Calculations on K2AsOF5 (#107) with r2SCAN yield an energy offset between the first and second valence bands of 0.00 eV.
Calculations on C12H17ClO3 (#2) with r2SCAN+rVV10 yield an energy offset between the first and second valence bands of 0.00 eV.
Calculations on AgIn2S3Cl (#166) with r2SCAN yield an energy offset between the first and second valence bands of 0.00 eV.
With r2SCAN+rVV10, we obtain for C13H23N3O3 (#1) an energy offset between the first and second valence bands of 0.03 eV.
With r2SCAN+rVV10, we obtain for RbLiAg2Te2 (C2/m) an energy offset between the first and second valence bands of 0.04 eV.
Calculations on Ag2SnSe2S (#36) with r2SCAN+rVV10 yield an energy offset between the first and second valence bands of 0.02 eV.
Calculations on tricalcium dibismuthide (#164) with r2SCAN+rVV10 yield an energy offset between the first and second valence bands of 0.84 eV.
Calculations on C11H13N5O4S (#2) with r2SCAN+rVV10 yield an energy offset between the first and second valence bands of 0.17 eV.